Formula, Space group, Theory, Theoretical smallest valence-to-conduction band gap at the same k-point [eV], Median optical excitation energy [eV]
Sc₄BaO₇, Pmmn, PBE0, 6.515, 10.38